DFT results

We ran PBEsol on PbSbAsO6 (space group P312) and found that its hole mass (harmonic mean over directions) is 0.642 m_e, its shear modulus (Hill average) is 50.49 GPa, its Young's modulus (Hill average) is 131.7 GPa, its elastic constant C11 is 246.4 GPa and its elastic constant C12 is 117.8 GPa.
We ran PBEsol on BaAgPS4 (space group I-4) (remark: doubtful: it relaxed to a cell whose proportions differ from the given one's by over 8%) and found that its hole mass (harmonic mean over directions) is 1.990 m_e and its median energy of the optical transitions is 5.505 eV.
We ran TASK on Zr3Pt4As4 (space group I-42m) and found that its hole mass (harmonic mean over directions) is 0.263 m_e.
When ordered Si0.5Sn0.5 (space group P3m1) ((0001) plane strained biaxially by -2.25%, remaining dimensions unchanged) is calculated with PBEsol, the hole mass (harmonic mean over directions) is 0.129 m_e, the energy relative to the unstrained cell is 14.25 meV/atom and the mean in-plane stress, positive in tension is -3.935 GPa.